surface reaction AlFI_ads → AlI_ads + F_ads on CoAl(110), Al/Co termination by optB88-vdW//rev-vdW-DF2 (remark: the same calculation in rev-vdW-DF2 missed its lab check; a bond is so stretched that an adsorbate may be little more than its pieces) => forward barrier E_a,fwd, referenced to the adsorbed reactant 1.36 eV
am-InGaZnO4, O atom (bonded to 2 In, 1 Ga and 1 Zn; 2.55 Å from the defect) at interstitial H (charge -1; as H on metal; nearest metals Zn at 1.7 Å, In at 1.8 Å, Zn at 2.8 Å, In at 2.8 Å and Ga at 2.9 Å) by LAK on r2SCAN geometries (remark: such values missed their lab check; a learned potential made the glass; usually not the lowest form at this charge) => oxygen-17 quadrupolar coupling C_Q -2.46 MHz
H at the Σ3 (111)[1-10] symmetric tilt grain boundary (coherent twin) in fcc Rh, interstitial, 3.2 solute atoms per nm² by LAK + Landauer transport (remark: the same calculation in r2SCAN missed its lab check on pure metals' clean boundaries; the solute hardly binds there; the solute's site lies off the boundary plane; may not be converged) => solute contribution to the specific grain boundary resistance 0.0129 fΩ m², RA product 0.0802 fΩ m², mean reflection coefficient for electrons 15.2 %, G/A (Landauer) 1.895 ×10¹⁵ S/m²
non-crystalline HfO2 with 6.7 surface OH groups per square nanometer, bis(ethylcyclopentadienyl)ruthenium adsorbed on a full inhibitor layer of acetylacetone (enol) (bound by Hacac + OH* → C5H7O2* + H2O; 3.3 per nm²), less one molecule per cell,, simulation cell cross-section 1.19 nm² by transition-state theory on r2SCAN+rVV10 (remark: not checked against measurements; crowded by its periodic images; one patch of a glass that a learned potential made; with estimated vibrations) => Arrhenius E_des for intact molecular desorption at 250 °C 0.69 eV, log10 of the attempt frequency for molecular desorption in s⁻¹ at 250 °C 18.2, log10 of the rate coefficient for molecular desorption in s⁻¹ at 150 °C 10.0, log10 of the rate coefficient for molecular desorption in s⁻¹ at 250 °C 11.6, log10 of the rate coefficient for molecular desorption in s⁻¹ at 350 °C 12.7
the gas-phase dissociative electron attachment e⁻ + IrH(CO)4 → Ir(CO)4 + H⁻ by B2GP-PLYP-D3(BJ)//ωB97X-D3(BJ) (remark: not checked against measurements) => thermodynamic threshold energy at 0 K 2.62 eV
[Co(C2H2N3)(H2O)5]+ in water, octahedral, quartet, ligand bound by 1 ring N; ligand, in any protonation state: 1,2,4-triazole by ωB97M-V/SMD//B3LYP-D4 with no outer waters => IAO partial charge of Co 1.41 e, intrinsic atomic orbital charge on the 1,2,4-triazole ligand -0.75 e, average IAO charge per water ligand 0.07 e, highest IAO charge on any H atom 0.434 e, Co spin population 2.79
an isolated pair of neutral Na and V atoms, lowest electronic state found, spin-unrestricted by scalar-relativistic r2SCAN => excess of α over β electrons at an interatomic distance of 0.15 Å 4, excess of α over β electrons at an interatomic distance of 0.2 Å 2, excess of α over β electrons at an interatomic distance of 0.25 Å 2, excess of α over β electrons at an interatomic distance of 0.3 Å 2, excess of α over β electrons at an interatomic distance of 0.35 Å 2, excess of α over β electrons at an interatomic distance of 0.4 Å 0.00
LaPdCd (space group P-62m, hexagonal), after r2SCAN structural relaxation by LAK => resistivity–mean free path product for transport along a, constant-λ approximation 24.9 ×10⁻¹⁶ Ω m², product of bulk resistivity and electron mean free path for current along c, with constant mean free path 12.2 ×10⁻¹⁶ Ω m², ρ×λ figure of merit (constant mean free path, from the isotropic average of the conductivity tensor) 18.5 ×10⁻¹⁶ Ω m²
CaAu5 (space group F-43m, cubic), after r2SCAN structural relaxation by r2SCAN with spin–orbit coupling + Boltzmann transport with a constant mean free path (remark: the same calculation in r2SCAN missed its lab check) => apparent carrier conc. n_Hall at 295 K (from magnitude of avg. R_H) 3.30 ×10²² cm⁻³, Hall mobility at 295 K normalized to a 1 nm mean free path 0.950 cm²/(V s)
MgO (space group Fm-3m, cubic), Cu incorporated on the Mg sublattice (CuMg) by HSE06 => shortest Cu–O separation, defect charge +1 2.03 Å, Cu off-site displacement, q = +1 0.00 Å, shortest Cu–O separation, defect charge 0 2.06 Å, Cu off-site displacement, q = 0 0.00 Å
polar orthorhombic Hf0.5Zr0.5O2 (space group 29) with cation-site Al at 6.25% and compensating O vacancies on 1.56% of the O sublattice, film orientation (001), biaxial strain -1%, alloy model: one Hf15Zr15Al2O63 SQS, domain state: single, tensor axes: 1 = long axis, 3 = P direction from the fluorite reference by r²SCAN (remark: not checked against measurements) => elastic modulus C11 348 GPa, elastic modulus C22 398 GPa, elastic modulus C33 411 GPa, elastic modulus C23 139 GPa, elastic modulus C13 101 GPa, elastic modulus C12 147 GPa
a-In-Ga-O (cation ratio In:Ga = 3:1), O atom (bonded to 3 In; to 4 In without the defect; 3.07 Å from the defect) at an O vacancy holding two H (charge +2; as one H on metal and a hydroxyl; the missing O was bonded to 3 In; nearest metals In at 1.8 Å, In at 2.2 Å, In at 2.3 Å, In at 3.7 Å and In at 3.7 Å) by LAK on r2SCAN geometries (remark: such values missed their lab check; a learned potential made the glass; the sign means little, as η is near 1) => oxygen-17 quadrupolar coupling C_Q 2.55 MHz
Ru (space group P6_3/mmc, hexagonal), Ni at a substitutional site (NiRu) by LAK + defect scattering theory => average residual resistivity per at.% over crystal directions, dilute limit 2.88 μΩ cm per at.%
O vacancy near the interface of SiO2 on Si-strained Si0.75Ge0.25(001), 0.9 Å into the Si0.75Ge0.25 from interface 1, total charge 0, reaction: Si-Si + H2 → Si-H + H-Si by r2SCAN + harmonic transition-state theory (remark: one path at one site in one model; the reactants have a lower arrangement; only H's modes are counted; no tunnelling; not checked against measurements) => forward H/D kinetic isotope effect at 125 °C 2.2, forward H/D kinetic isotope effect at 400 °C 2.1
CO2* → CO* + O* on the Si-terminated CoSi2(111) surface by optB88-vdW//rev-vdW-DF2 (remark: not checked against measurements) => ΔE of reaction with adsorbates at infinite separation -0.30 eV
3C-SiC (space group F-43m, cubic), Au incorporated on the Si sublattice (AuSi), neutral defect with 3 unpaired electrons, concentration 1 × 10²⁰ cm⁻³, T = 300 K, RTA by HSE06 (partly with r2SCAN force constants) + T-matrix and Boltzmann transport (remark: the same calculation in r2SCAN missed its lab check; leaves out scattering by the defect's spin or reorientation; from a small supercell, whose images affect the defect strongly) => frequency below which phonons carry 50% of the heat 6.3 THz, mean free path below which phonons carry 50% of the heat 120 nm
uncovered (111) face of iridium, surface Ir atom (bonded to 9 Ir, and to O of the adsorbate; level with the adsorbate-free surface's top heavy atom) beside intact adsorbed COS, surface coverage 0.98 nm⁻² by r2SCAN on r2SCAN+rVV10 geometries (remark: at best metastable, as a reacted form is lower) => ground-state QTAIM charge of Ir 0.13 e, final-state partial charge on Ir from Bader analysis, including the charge of the core hole -0.03 e
surface decomposition of SiHCH3* to SiCH3* + H* on the Si termination of TiSi2(111) in the C54 phase by harmonic transition-state theory on rev-vdW-DF2 (remark: this method missed its lab check on barriers) => base-10 logarithm of the forward reaction rate constant in s⁻¹ at 200 °C 9.6, base-10 logarithm of the forward reaction rate constant in s⁻¹ at 300 °C 10.2, base-10 logarithm of the forward reaction rate constant in s⁻¹ at 400 °C 10.6, base-10 logarithm of the per-site reverse rate constant in s⁻¹ at 300 °C and unit coverages 9.6
gas-phase dissociation Cu(NHMe)⁺ → Cu + NHMe⁺ (rearranged) by ωB97M-V//ωB97X-D3(BJ) (remark: not checked against measurements) => D(0 K) 0.97 eV
amorphous WO3 with 4.1 OH per nm² (a model of tungsten's native oxide), tricarbonyl(trimethylenemethane)ruthenium adsorbed on a full inhibitor layer of (dimethylamino)trimethylsilane (bound by SiMe3(NMe2) + H* → SiC3H9* + C2H7N; 2.7 per nm²), 1.46 nm² cell, gas at 10 Pa by transition-state theory on HSE06-D3(BJ)//r2SCAN+rVV10 (remark: not checked against measurements; one patch of a glass that a learned potential made; with estimated vibrations) => lg θ_eq for molecular adsorption at 250 °C, with no reactions considered -9.5
amorphous InGaZnO_x (In/Ga/Zn molar ratio 1/3/2), O atom (bonded to 1 In and 2 Ga; 2.53 Å from the defect) at interstitial H (charge +1; as a hydroxyl; nearest metals Zn at 2.4 Å, Ga at 2.4 Å, In at 2.7 Å, Zn at 3.1 Å and In at 3.1 Å) by r²SCAN (remark: not checked against measurements; a learned potential made the glass; without the cell's charged background, about 0.2 eV higher per unit of positive charge; with the core hole its sign may differ) => ΔE_B(O 1s, initial state) with respect to the pristine-film O average -0.42 eV, initial-state chemical shift of the O 1s XPS binding energy from the same atom's defect-free value 0.00 eV
YAl3N4 (space group Cm, monoclinic), Cu incorporated on the Y sublattice (CuY), ordered alloy by DD-RSH-CAM (remark: this method missed its lab check on levels) => full width at half maximum of the emission band at 300 K for electron capture at charge 0 0.57 eV
fluorinated wurtzite ZnO(10-10), with 11.9 F per nm², surface F atom (bonded to 3 Zn; 1.9 Å below the surface's top heavy atom; one of 4 alike) by r2SCAN+rVV10 (remark: the surface is metastable, as it has a lower form) => minimum bond distance r_min(F–Zn) 1.98 Å, largest bond length d(F–Zn) 2.08 Å
Si–O bond cleavage in SiF3-OSiH3 (a cluster model of SiO2) by HF in aqueous solution, explicit solvation by 3 further H2O, 1 mol dm⁻³ etchant, by an associative mechanism by PBE0-D3(BJ)/SMD//B3LYP-D4 (remark: this method missed its lab check; the change with temperature is unreliable) => log10 of the reaction rate per bond in 1/s from the Eyring equation at 80 °C with 1 M etchant 5.8
HfO2 doped with 6.25% Mo (cation-site basis) in the polar orthorhombic Pca2_1 phase, with 3.12% cation vacancies (cation-site basis) as charge compensation, unstressed, disorder represented by a single Hf29Mo2O64 quasirandom cell by r2SCAN+rVV10 => mean net Bader charge of Mo 2.85 e, mean net Bader charge of Hf 2.73 e, mean net Bader charge of O -1.33 e
silylation channel of the gas-phase AlH(CH3)2 + SiHCl3 reaction leading to AlH(SiCl3)(CH3) + CH4 by ωB97M-V//ωB97X-D3(BJ) (remark: not checked against measurements) => enthalpy change of the reaction at 298 K -5.3 kJ/mol, reaction Gibbs free energy (T = 100 °C, p = 1 bar) 1.3 kJ/mol, reaction Gibbs free energy (T = 200 °C, p = 1 bar) 3.8 kJ/mol, reaction Gibbs free energy (T = 300 °C, p = 1 bar) 6.4 kJ/mol, reaction Gibbs free energy (T = 400 °C, p = 1 bar) 9.2 kJ/mol
rearranged bare β-Si3N4(0001) after 3-for-1 replacement of nitrogen by fluorine (5.3 N replaced per nm²), 1.50 nm^2 surface supercell by HSE06//r2SCAN+rVV10 (remark: a rebuilt layer, which a real surface needn't reach) => vacuum potential energy step change from the unmodified surface, relative to the deep-slab potential 1.47 eV
gaseous GaMeEt⁻, singlet, anion of: ethyl(methyl)gallium by ωB97X-D3(BJ) => distance between the central Ga atom and a coordinating C atom 2.092 Å, angle between two Ga–C bonds 95 degrees
gaseous Hf(OH)I3 by ωB97X-D3(BJ) => permanent electric dipole moment (μ) 2.62 D
an isolated pair of neutral Ti and Ni atoms, lowest electronic state found, head-on collision, by centre-of-mass energy by scalar-relativistic PBE0 (remark: not checked against measurements) => turning-point distance for a collision energy of 1 eV 1.567 Å, turning-point distance for a collision energy of 3 eV 1.470 Å, turning-point distance for a collision energy of 10 eV 1.308 Å, turning-point distance for a collision energy of 30 eV 1.127 Å, turning-point distance for a collision energy of 100 eV 0.904 Å, turning-point distance for a collision energy of 300 eV 0.699 Å
monoclinic ZrO2 (space group P21/c), Ti on Zr's site next to interstitial O, charge +2, C1 symmetry, atom: the defect's O, with 2 O, 1 Ti and 1 Zr as neighbours by r²SCAN => on-site force constant along the stiffest axis (all other atoms fixed) 24.4 eV/Å², second-largest eigenvalue of the single-atom Hessian (all other atoms frozen) 15.5 eV/Å², smallest eigenvalue of the on-site force-constant matrix with all other atoms held fixed 4.81 eV/Å²
gas-phase reaction InH2(SiMe3) → InH2 + SiMe3 by a collision-limit estimate on ωB97M-V//PBE0-D3(BJ) (remark: not checked against measurements) => log10 k_∞ (s⁻¹), upper bound, 200 °C -12.1, log10 k_∞ (s⁻¹), upper bound, 300 °C -7.0, log10 k_∞ (s⁻¹), upper bound, 400 °C -3.5